cubic cuprous selenide in #224
functional: GW (G0W0@PBE)
calculated smallest direct gap: 2.063 eV
measured: Cu2Se (fluorite, Fm-3m): band gap 1.2 eV (300 K, direct, uncertain)

tetragonal NiCuHg2 in #123
functional: PBE
formation energy: 0.21 eV/atom

WO3 in Pm-3m, +1% biaxial strain in the (110) plane
functional: PBEsol
calculated band gap: 0.51 eV
measured: unstrained WO3 (monoclinic, P21/c): band gap 2.8 eV

orthorhombic CoNiSi2 in #26, -2.4% biaxial strain parallel to (001)
functional: PBEsol
longest distance from Ni to its first shell of neighbours: 2.740 Å
strain normal to the (001) plane: 2.401 %

cubic Mo6CoAg in #200
functional: r2SCAN+rVV10
density of states within about 0.2 eV of the Fermi level: 0.804 states/eV per atom
spin polarisation near the Fermi level: -14.50 %
largest spin moment on one atom: 1.775 μB

cubic TiW in #221
functional: LDA (VWN)
density of states within about 0.2 eV of the Fermi level: 1.692 states/eV per atom
mean Fermi velocity: 4.433 10⁵ m/s

trigonal lithium aluminum disulfide in #156
functional: PET-MAD-S 1.6 (machine-learned potential)
shear modulus (Hill average): 21.02 GPa
Young's modulus (Hill average): 54.29 GPa
elastic constant C11: 91.86 GPa
elastic constant C12: 38.52 GPa
elastic constant C13: 20.01 GPa
elastic constant C33: 62.74 GPa

rhombohedral ScAlN2 in #166
functional: LDA
formation energy: -2.17 eV/atom

Pt4S3Se3Te2 in Pm, +1.6% uniaxial strain along [010]
functional: PET-OMat-S (machine-learned potential)
remark: doubtful: it relaxed to a cell whose proportions differ from the given one's by over 8%
energy relative to the unstrained cell: 2.072 meV/atom
uniaxial stress, positive in tension: 1.771 GPa

triclinic AgPdV2F11 in #2
functional: r²SCAN
largest spin moment on one atom: 1.570 μB

monoclinic Al4PAs3 in #8, ordered, space group Cm, 46% unlike pairs
functional: PET-OMAD-S (machine-learned potential)
energy relative to the Cm order with 42% unlike pairs: -0.440 meV/atom

BeZnO2 in P3m1
functional: PBE
static dielectric constant: 10.3